DFT results

θ-alumina, magnesium–vacancy defect pair (Mg_Al–v_Al), charge -1, spin 3/2, on the Al site with 4 O at a mean 1.77 Å and the Al site with 6 O at a mean 1.93 Å, about Cs symmetry, nucleus: O with 3 Al at 1.92 to 1.94 Å, 1 Mg at 2.13 Å and 1 O at 2.17 Å, 3.4 Å from the atom with the most spin
functional: r2SCAN on HSE06 geometries
remark: the ground state is unsure
¹⁷O quadrupole coupling constant: -6.11 MHz
spin-up minus spin-down electron count in the atom's Voronoi cell: 0.430 electrons

monoclinic hafnium oxide, palladium-on-hafnium substitution (Pd_Hf), charge +2, spin 1, about C1 symmetry, nucleus: O with 3 Hf at 2.16 to 2.22 Å, 2.61 Å from the atom with the most spin
functional: r2SCAN on HSE06 geometries
¹⁷O quadrupole coupling constant: -11.2 MHz
spin-up minus spin-down electron count in the atom's Voronoi cell: 0.696 electrons

monoclinic zirconia (space group P21/c), germanium–nitrogen defect pair (Ge_Zr–N_O), charge 0, spin 1/2, on the O site with 3 Zr at a mean 2.09 Å, about C1 symmetry, nucleus: O with 1 Ge at 1.86 Å and 2 Zr at 2.07 to 2.18 Å, 2.73 Å from the atom with the most spin
functional: r2SCAN on HSE06 geometries
remark: this charge is never the stable one
¹⁷O quadrupole coupling constant: -3.79 MHz
spin-up minus spin-down electron count in the atom's Voronoi cell: 0.018 electrons

B1 magnesium oxide, sodium–titanium defect pair (Na_Mg–Ti_Mg), charge -1, spin 1, about C2v symmetry, nucleus: O with 5 Mg at 2.07 to 2.13 Å and 1 Ti at 2.17 Å, 2.17 Å from the atom with the most spin, mean of 2 alike
functional: HSE06
remark: the sign means little, as η is near 1
¹⁷O quadrupole coupling constant: -0.38 MHz
asymmetry parameter of the electric-field-gradient (EFG) tensor: 0.96

hexagonal lanthanum oxide (space group P-3m1), antimony-on-lanthanum substitution (Sb_La), charge +1, spin 1/2, about C3v symmetry, nucleus: O with 5 La at 2.44 to 2.82 Å, 3.21 Å from the atom with the most spin, mean of 3 alike
functional: r2SCAN on HSE06 geometries
remark: this charge is never the stable one
¹⁷O quadrupole coupling constant: 0.77 MHz
spin-up minus spin-down electron count in the atom's Voronoi cell: 0.034 electrons

HfZrO4 (space group Pc), N on O's site next to Ta on Hf's site, polar orthorhombic phase, Hf and Zr in alternate (001) planes, charge +1, spin 1/2, on the O site with 2 Hf and 1 Zr at a mean 2.11 Å, about C1 symmetry, nucleus: O with 2 Hf at 2.03 to 2.16 Å and 1 Zr at 2.15 Å, 2.68 Å from the atom with the most spin
functional: r2SCAN on HSE06 geometries
remark: this charge is never the stable one
¹⁷O quadrupole coupling constant: 1.64 MHz
spin-up minus spin-down electron count in the atom's Voronoi cell: 0.042 electrons

beta-gallium oxide, cadmium-on-gallium substitution (Cd_Ga), charge +1, spin 1, on the Ga site with 6 O at a mean 2.00 Å, about Cs symmetry, nucleus: O with 3 Ga at 1.88 to 2.04 Å and 1 Cd at 2.20 Å, 2.78 Å from the atom with the most spin, mean of 2 alike
functional: r2SCAN on HSE06 geometries
¹⁷O quadrupole coupling constant: -1.94 MHz
spin-up minus spin-down electron count in the atom's Voronoi cell: 0.132 electrons

rutile GeO2 (space group P42/mnm), Ag on Ge's site, charge -1, spin 1, about D2h symmetry, nucleus: O with 3 Ge at 1.87 to 1.90 Å, 4.46 Å from the atom with the most spin, mean of 8 alike
functional: r2SCAN on HSE06 geometries
¹⁷O quadrupole coupling constant: 7.88 MHz
spin-up minus spin-down electron count in the atom's Voronoi cell: 0.008 electrons

rutile titanium dioxide, rhodium-on-titanium substitution (Rh_Ti), charge +2, spin 3/2, about C2 symmetry, nucleus: O with 3 Ti at 1.93 to 1.99 Å, 4.5 Å from the atom with the most spin, mean of 4 alike
functional: DD-PBE0 on HSE06 geometries
remark: the ground state is unsure; the sign means little, as η is near 1
¹⁷O quadrupole coupling constant: 1.30 MHz

zircon-type hafnium silicate, phosphorus–vacancy defect pair (P_Si–v_Hf), charge 0, spin 1/2, about C1 symmetry, nucleus: O with 1 Si at 1.63 Å and 2 Hf at 2.10 to 2.33 Å, 2.76 Å from the atom with the most spin
functional: DD-PBE0 on HSE06 geometries
remark: this charge is never the stable one; the sign means little, as η is near 1
¹⁷O quadrupole coupling constant: 2.89 MHz

low quartz (silica), tin–copper defect pair (Sn_Si–Cu_i), charge 0, spin 1/2, about C1 symmetry, nucleus: O with 1 Si at 1.61 Å, 1 Cu at 1.97 Å and 1 Sn at 2.10 Å, 2.1 Å from the atom with the most spin
functional: HSE06
remark: this charge is never the stable one; the sign means little, as η is near 1
¹⁷O quadrupole coupling constant: -4.19 MHz
asymmetry parameter of the electric-field-gradient (EFG) tensor: 0.96

C-type yttrium oxide, nitrogen–silicon defect pair (N_O–Si_Y), charge -1, spin 1/2, on the Y site with 6 O at a mean 2.28 Å, about C1 symmetry, nucleus: O with 4 Y at 2.21 to 2.30 Å, 4.17 Å from the atom with the most spin
functional: PBEsol on HSE06 geometries
remark: this charge is never the stable one; the sign means little, as η is near 1
¹⁷O quadrupole coupling constant: 0.83 MHz